Calculated properties

Calculations on 1,3-dimethylimidazol-2-ylidene adsorbed on bare Co(0001) (coverage 1.19 per nm², intact) with r2SCAN+rVV10 (remark: this method missed its lab check) yield an adsorption energy, defined as E(adsorbate/surface) − E(surface) − E(free adsorbate) of -2.12 eV.

With r2SCAN+rVV10, we obtain for AlEt3 adsorbed on bare Ni(111) (intact molecule, surface coverage 1.20 nm^-2) (remark: this method missed its lab check; counts from the monomer, though the vapour can be largely dimers; at best metastable, as a reacted form is lower in r2SCAN+rVV10) an adsorption energy, defined as E(adsorbate/surface) − E(surface) − E(free adsorbate) of -2.20 eV.

Calculations on HfCp(NMe2)3 adsorbed on Si(100)-(2×1), with one Cl on each dimer atom (coverage 0.85 per nm², intact) with rev-vdW-DF2//r2SCAN+rVV10 (remark: not checked against measurements; the gap nearly closes, so it's sensitive to the cell and method) yield an adsorption energy, defined as E(adsorbate/surface) − E(surface) − E(free adsorbate) of -0.56 eV.

With RPBE//rev-vdW-DF2, we obtain for CH3C(CH3)C(CH3)CH3* on Ru(10-15) (remark: the same calculation in rev-vdW-DF2 missed its lab check) an energy of adsorption (negative = exothermic) of -0.36 eV and a formation energy (reference species: CH4(g), H2(g)) of 4.88 eV.

With HSE06-D3//r2SCAN+rVV10, we obtain for CoCp2 adsorbed on a free monolayer of h-BN (intact molecule, surface coverage 0.74 nm^-2) (remark: not checked against measurements) an adsorption energy, defined as E(adsorbate/surface) − E(surface) − E(free adsorbate) of -0.45 eV.

Calculations on SiMe3Cl adsorbed on bare amorphous InGaZnO4 (coverage 0.86 per nm², intact) with r2SCAN+rVV10 (remark: not checked against measurements; one small patch, and a learned potential made the glass; at best metastable, as a reacted form is lower in r2SCAN+rVV10) yield an adsorption energy, defined as E(adsorbate/surface) − E(surface) − E(free adsorbate) of -1.19 eV.

With CCSD(T)-corrected RPA+rSE//r2SCAN+rVV10, we obtain for SiMe3Cl adsorbed on dried amorphous SiO2, with strained, exposed Si and 1.4 free OH per nm² (intact molecule, surface coverage 0.69 nm^-2) (remark: not checked against measurements; one small patch, and a learned potential made the glass; the surface is metastable, as it has a lower form) an adsorption energy, defined as E(adsorbate/surface) − E(surface) − E(free adsorbate) of -0.60 eV.

With rev-vdW-DF2, we obtain for IrI3* on Ir(111) (remark: this method missed its lab check) an energy of adsorption (negative = exothermic) of -6.18 eV and a formation energy E_f with respect to solid iridium and gaseous HI and H2 of -4.19 eV.

With rev-vdW-DF2, we obtain for TiCl4 on TiN(111) terminated by a complete O layer in the following N positions, with H on one third of the O (intact molecule, surface coverage 1.08 nm^-2) (remark: not checked against measurements; an idealized termination) an adsorption energy, defined as E(adsorbate/surface) − E(surface) − E(free adsorbate) of -0.73 eV.

Calculations on hydroxylated bixbyite Y2O3(111) (3.1 bridging OH per nm²) with adsorbed NO (intact molecule, surface coverage 0.52 nm^-2) with ωB97M-V//r2SCAN+rVV10 (remark: not checked against measurements) yield an adsorption energy, defined as E(adsorbate/surface) − E(surface) − E(free adsorbate) of -0.30 eV.

With rev-vdW-DF2, we obtain for Sn(NMe2)4 adsorbed on bare Mo(110) (intact molecule, surface coverage 0.89 nm^-2) (remark: the same calculation in r2SCAN+rVV10 missed its lab check; at best metastable, as a reacted form is lower in r2SCAN+rVV10) an adsorption energy, defined as E(adsorbate/surface) − E(surface) − E(free adsorbate) of -3.35 eV.

Calculations on ZnEt2 adsorbed on bare β-Si3N4(0001) (intact molecule, surface coverage 0.67 nm^-2) with RPBE-D3//r2SCAN+rVV10 (remark: not checked against measurements; the surface is metastable, as it has a lower form; at best metastable, as a reacted form is lower in r2SCAN+rVV10) yield an adsorption energy, defined as E(adsorbate/surface) − E(surface) − E(free adsorbate) of -0.57 eV.

Calculations on SiMe3Cl adsorbed on hydroxylated anatase TiO2(001), with 4.7 terminal OH per nm² (intact molecule, surface coverage 0.78 nm^-2) with RPA@PBEsol//r2SCAN+rVV10 (remark: not checked against measurements; the real surface's reconstruction is left out) yield an adsorption energy, defined as E(adsorbate/surface) − E(surface) − E(free adsorbate) of -0.48 eV.

Calculations on N2 adsorbed on the Al/Ni-terminated NiAl(110) surface with optB88-vdW//rev-vdW-DF2 (remark: the same calculation in rev-vdW-DF2 missed its lab check) yield an energy of adsorption (negative = exothermic) of -0.15 eV and a formation energy (reference species: NH3(g), H2(g)) of 1.40 eV.

With RPBE//rev-vdW-DF2, we obtain for H2O* on W(110) (remark: the same calculation in rev-vdW-DF2 missed its lab check) an energy of adsorption (negative = exothermic) of -0.33 eV.

Calculations on AlCl3 adsorbed on hydroxylated tetragonal SrTiO3(001), SrO-terminated, with 3.3 OH bridging two Sr and 3.3 lattice OH per nm² (intact molecule, surface coverage 0.83 nm^-2) with rev-vdW-DF2//r2SCAN+rVV10 (remark: not checked against measurements; the real surface's reconstruction is left out; counts from the monomer, though the vapour can be largely dimers; the surface is metastable, as it has a lower form) yield an adsorption energy, defined as E(adsorbate/surface) − E(surface) − E(free adsorbate) of -3.80 eV.

Calculations on HI on fluorinated m-HfO2(-111), surface F density 18.3 × 10¹⁴ cm⁻² (intact molecule, surface coverage 0.76 nm^-2) with r2SCAN+rVV10 (remark: not checked against measurements; the surface is metastable, as it has a lower form; a bond of the surface opens) yield an adsorption energy, defined as E(adsorbate/surface) − E(surface) − E(free adsorbate) of -0.39 eV.

With RPBE-D3//r2SCAN+rVV10, we obtain for H2S precursor or reactant on a fluorinated α-Al2O3(0001) surface with 15.3 bridging fluorine atoms per nm² (intact molecule, surface coverage 0.73 nm^-2) (remark: not checked against measurements) an adsorption energy, defined as E(adsorbate/surface) − E(surface) − E(free adsorbate) of -0.17 eV.

With rev-vdW-DF2, we obtain for Cu(hfac)2 adsorbed on Al-terminated θ-CuAl2(001) precovered with 3.8 C2H5 per nm² (1.83 nm² cell, hfac: hexafluoroacetylacetonate) (remark: this method missed its lab check on clean surfaces; the surface itself rearranges) an energy of adsorption (negative = exothermic) of -4.27 eV.

Calculations on RuO4 adsorbed on the clean m-ZrO2(-111) surface (intact molecule, surface coverage 0.75 nm^-2) with ωB97M-V//r2SCAN+rVV10 (remark: not checked against measurements) yield an adsorption energy, defined as E(adsorbate/surface) − E(surface) − E(free adsorbate) of -1.04 eV.

Calculations on GaEt3 adsorbed on bare Si0.5Ge0.5(100), with buckled dimers (p(2×2)) (intact molecule, surface coverage 0.82 nm^-2) with rev-vdW-DF2//r2SCAN+rVV10 (remark: the same calculation in r2SCAN+rVV10 missed its lab check; one random arrangement of the alloy; at best metastable, as a reacted form is lower in r2SCAN+rVV10) yield an adsorption energy, defined as E(adsorbate/surface) − E(surface) − E(free adsorbate) of -1.05 eV.

Calculations on aniline adsorbed on bare bixbyite In2O3(111) (coverage 0.56 per nm², intact) with rev-vdW-DF2//r2SCAN+rVV10 yield an adsorption energy, defined as E(adsorbate/surface) − E(surface) − E(free adsorbate) of -1.46 eV.

Calculations on NH2 adsorbed on bare Rh(111) (coverage 1.01 per nm², intact) with r2SCAN+rVV10 (remark: this method missed its lab check) yield an adsorption energy, defined as E(adsorbate/surface) − E(surface) − E(free adsorbate) of -3.03 eV.

With r2SCAN+rVV10, we obtain for octafluorocyclobutane adsorbed on bare MgO(100) (intact molecule, surface coverage 0.71 nm^-2) (remark: not checked against measurements) an adsorption energy, defined as E(adsorbate/surface) − E(surface) − E(free adsorbate) of -0.57 eV.